Calculated properties

We ran HSE06 + Boltzmann transport with a constant mean free path on Sc2Rh5GaB2 in P4/mbm (r2SCAN structure) (remark: the same calculation in r2SCAN missed its lab check; so anisotropic that a polycrystal's value can lie far from the mean) and found that its apparent carrier density from the size of the mean Hall coefficient at 295 K is 0.495 ×10²² cm⁻³ and its Hall mobility at 295 K per nm of mean free path is 4.01 cm²/(V s).
We ran r2SCAN+rVV10 on one CO2 molecule in amorphous silicon oxycarbide with 9% C and no H (modelled as Si42C10O64) (at one cell's bottleneck, in a ring of 6 Si, 2 C and 4 O atoms, centred 1.61 Å from the nearest atom of the undisturbed glass, closest contact O to O 2.32 Å, at the transition state) (remark: the glass is a bond-switching model; for the intact gas, which may also react with the glass) and found that its Bader charge of the molecule is -0.07 e, its longest bond length in the molecule is 1.171 Å, its largest displacement of an atom of the glass is 0.77 Å and its strain energy of the glass is 1.17 eV.
When a neutral Sb atom on As's site in bare GaAs(001)-c(4×4)α (surface supercell of 1.28 nm²) is calculated with r2SCAN+rVV10 (remark: this method missed its lab check), the segregation energy from the eighth atomic layer to the top atomic layer (negative if favourable) is -0.72 eV, the segregation energy from the eighth atomic layer to the second atomic layer (a fourfold site) (negative if favourable) is -0.11 eV, the segregation energy from the eighth atomic layer to the second atomic layer (a fourfold site next to two anions) (negative if favourable) is -0.44 eV, the segregation energy from the eighth atomic layer to the second atomic layer (a threefold site) (negative if favourable) is -0.35 eV, the segregation energy from the eighth atomic layer to the second atomic layer (a threefold site next to one anion) (negative if favourable) is -0.51 eV and the segregation energy from the eighth atomic layer to the fourth atomic layer (negative if favourable) is -0.13 eV.
We ran HSE on Mg and Sn co-doped wurtzite GaN (4.17% and 4.17% of cation sites, respectively) (fully relaxed, single Ga44Mg2Sn2N48 SQS, single domain) (remark: not checked against measurements) and found that its elastic constant C11 is 353 GPa, its elastic constant C12 is 130 GPa, its elastic constant C13 is 96 GPa, its elastic constant C33 is 380 GPa and its elastic constant C44 is 96 GPa.